DFT results

According to r2SCAN+rVV10, CsCu3Se2 (C2/m) has a crystallographic density D_x of 6.31 g/cm^3, an energy above the convex hull of competing phases of 30 meV/atom and an E_coh per atom of 3.62 eV atom⁻¹.
At the r2SCAN level, BaMg(CO3)2 (No. 148) shows a crystallographic density D_x of 3.84 g/cm^3 and an E_coh per atom of 5.93 eV atom⁻¹. In experiments on BaMg(CO3)2 (norsethite), the density is 3.838 g/cm³ (298 K, X-ray cell volume).
At the r2SCAN level, BaPbTiO4 (No. 4) shows a crystallographic density D_x of 5.94 g/cm^3, an energy above the convex hull of competing phases of 103 meV/atom and an E_coh per atom of 5.67 eV atom⁻¹.
At the r2SCAN+U level, MnScO(AsO4) (No. 15) shows a crystallographic density D_x of 4.04 g/cm^3 and an energy above the convex hull of competing phases of 28 meV/atom.
According to r2SCAN+rVV10, IrTeBr (No. 156) has a crystallographic density D_x of 8.64 g/cm^3 and an E_coh per atom of 4.16 eV atom⁻¹.
At the r2SCAN+U level, CoBO3 (P63/m) shows a crystallographic density D_x of 4.33 g/cm^3 and an energy above the convex hull of competing phases of 127 meV/atom.
According to r2SCAN, Lu3In (No. 221) has a crystallographic density D_x of 10.14 g/cm^3, an energy above the convex hull of competing phases of 28 meV/atom, an E_coh per atom of 4.13 eV atom⁻¹ and a DOS at the Fermi level of 0.94 per eV per atom.
At the r2SCAN+D4 level, SiClF3 (No. 36) shows a crystallographic density D_x of 2.26 g/cm^3 and an energy above the convex hull of competing phases of 8 meV/atom.
At the r2SCAN level, inverse spinel CuFe2O4 (No. 74) shows a crystallographic density D_x of 5.42 g/cm^3, an energy above the convex hull of competing phases of 28 meV/atom and an E_coh per atom of 4.91 eV atom⁻¹. In experiments on CuFe2O4 (phase not stated), the density is 5.42 g/cm³ (X-ray density).
At the r2SCAN level, LaY2N3 (No. 139) shows a crystallographic density D_x of 6.17 g/cm^3, an energy above the convex hull of competing phases of 66 meV/atom and an E_coh per atom of 6.17 eV atom⁻¹.
According to r2SCAN, Ba5Rh5Ga (No. 38) has a crystallographic density D_x of 6.63 g/cm^3, an E_coh per atom of 3.95 eV atom⁻¹ and a DOS at the Fermi level of 0.53 per eV per atom.
According to r2SCAN+U, FeVO4 (No. 14) has a crystallographic density D_x of 2.91 g/cm^3 and an energy above the convex hull of competing phases of 23 meV/atom. Measurements on FeVO4 (P-1) find a density of 3.68 g/cm³.
At the r2SCAN+rVV10 level, Rb5Sb4 (No. 12) shows a crystallographic density D_x of 3.91 g/cm^3, an energy above the convex hull of competing phases of -4 meV/atom, an E_coh per atom of 2.27 eV atom⁻¹ and a DOS at the Fermi level of 0.24 per eV per atom.
According to r2SCAN+U, LiV2F6 (P42/mnm) has a crystallographic density D_x of 3.66 g/cm^3, an energy above the convex hull of competing phases of -21 meV/atom and a DOS at the Fermi level of 0.25 per eV per atom.
According to r2SCAN, BaGd2O4 (No. 62) has a crystallographic density D_x of 7.58 g/cm^3, an energy above the convex hull of competing phases of -32 meV/atom and an E_coh per atom of 6.54 eV atom⁻¹.
At the r2SCAN+rVV10 level, Cs2NaVS4 (Fddd) shows a crystallographic density D_x of 2.96 g/cm^3, an energy above the convex hull of competing phases of 47 meV/atom and an E_coh per atom of 3.84 eV atom⁻¹.
At the r2SCAN level, cubic Laves phase GdMg2 shows a crystallographic density D_x of 4.28 g/cm^3, an energy above the convex hull of competing phases of -12 meV/atom, an E_coh per atom of 2.59 eV atom⁻¹ and a DOS at the Fermi level of 0.75 per eV per atom.
At the r2SCAN level, Pb2HgTiO5 (No. 99) shows a crystallographic density D_x of 8.72 g/cm^3, an energy above the convex hull of competing phases of 122 meV/atom and an E_coh per atom of 4.42 eV atom⁻¹.
According to r2SCAN, quadruple perovskite AgCu3V4O12 has a crystallographic density D_x of 6.05 g/cm^3, an energy above the convex hull of competing phases of 62 meV/atom, an E_coh per atom of 5.22 eV atom⁻¹ and a DOS at the Fermi level of 0.25 per eV per atom.
According to r2SCAN+rVV10, CuAu3S4 (No. 12) has a crystallographic density D_x of 7.97 g/cm^3 and an E_coh per atom of 3.58 eV atom⁻¹.
According to r2SCAN+rVV10, Li2RuTe2 (No. 164) has a crystallographic density D_x of 6.15 g/cm^3 and an E_coh per atom of 3.48 eV atom⁻¹.
At the r2SCAN+rVV10 level, GaSeBr (No. 156) shows a crystallographic density D_x of 4.64 g/cm^3, an energy above the convex hull of competing phases of 13 meV/atom and an E_coh per atom of 3.22 eV atom⁻¹. Measurements on GaSeBr (phase not stated) find a density of 3.96 g/cm³.
At the r2SCAN level, Pb(AsF6)F (No. 2) shows a crystallographic density D_x of 5.80 g/cm^3, an energy above the convex hull of competing phases of -116 meV/atom and an E_coh per atom of 3.76 eV atom⁻¹.
According to PBE, LuY(BO3)2 (No. 148) has a crystallographic density D_x of 5.35 g/cm^3, an energy above the convex hull of competing phases of 12 meV/atom and an E_coh per atom of 7.03 eV atom⁻¹.